We ran rev-vdW-DF2 on Al(C2H5) adsorbed on the (100) facet of NiAl with Al as the terminating layer and found that its shortest Al_ads–Al_surf distance is 2.68 Å, its d(Al–C) in the adsorbate is 1.99 Å, its d(C–H) in the adsorbate is 1.10 Å and its r(C–C) within the adsorbate is 1.53 Å.